Computed values

Task: estimate the HSE06 result for orthorhombic LaNi3PtAl6 (space group Amm2) (on the lattice of LaNi3PtGa6).
Answer: density of states within about 0.4 eV of the Fermi level 0.338 states/eV per atom

Q: What does r²SCAN-L give for SnPbGe3Si (space group Cm) (Cm order with 57% unlike pairs)?
A: The density of states within about 0.4 eV of the Fermi level is 0.070 states/eV per atom.

Task: estimate the WC result for trigonal Li2MgNi3H9 (space group P-3m1) (+3% biaxial strain in the (0001) plane).
Answer: density of states within about 0.4 eV of the Fermi level 0.141 states/eV per atom

Task: estimate the PBEsol result for monoclinic CaMg5ZnCu (space group C2/c).
Answer: density of states within about 0.4 eV of the Fermi level 0.463 states/eV per atom and energy relative to the Imm2 order 1.809 meV/atom

Task: estimate the PBEsol result for orthorhombic CoGe2 (cobalt digermanide) (space group Cmce) (-1% uniaxial strain along [100]).
Answer: density of states within about 0.4 eV of the Fermi level 0.439 states/eV per atom, energy relative to the unstrained cell 0.911 meV/atom and uniaxial stress, positive in tension -1.974 GPa

Task: estimate the rev-vdW-DF2 result for monoclinic Pd8InSn2 (space group C2/m) (on the lattice of Au8InSn2).
Answer: density of states within about 0.4 eV of the Fermi level 0.488 states/eV per atom

Task: estimate the BEEF-vdW result for Hg5Cd2Te7 (space group R-3m).
Answer: density of states within about 0.4 eV of the Fermi level 0.506 states/eV per atom

Q: What does r2SCAN give for trigonal Ti4Al2CN (space group P-31m) (at 15 GPa)?
A: The density of states within about 0.4 eV of the Fermi level is 0.389 states/eV per atom.

Q: What does PBEsol give for orthorhombic Hf2Zr2Pt3Au (space group Amm2)?
A: The density of states within about 0.4 eV of the Fermi level is 0.835 states/eV per atom and the energy relative to the I4mm order is -8.031 meV/atom.

Q: What does r2SCAN give for hexagonal TiCr2AlC2 (chromium titanium aluminium carbide) (space group P6_3/mmc) (at 10 GPa)?
A: The density of states within about 0.4 eV of the Fermi level is 0.512 states/eV per atom, the spin polarisation near the Fermi level is 32.49 % and the largest spin moment on one atom is 1.589 μB.

Task: estimate the r2SCAN result for cubic Fe2Al3Ga (space group Fd-3m) (on the lattice of Fe2Al3Si).
Answer: density of states within about 0.4 eV of the Fermi level 0.588 states/eV per atom

Q: What does r2SCAN give for PtFe15 (space group Pm-3m) (-0.5% uniaxial strain along [001])?
A: The density of states within about 0.4 eV of the Fermi level is 0.607 states/eV per atom, the spin polarisation near the Fermi level is -42.38 % and the largest spin moment on one atom is 2.699 μB.